First-principles data

Q: What does GGA-PBEsol give for Ti4VCN4 [Immm] (+1.6% biaxial strain in the (001) plane)?
A: The V/N is 9 Å³ per atom.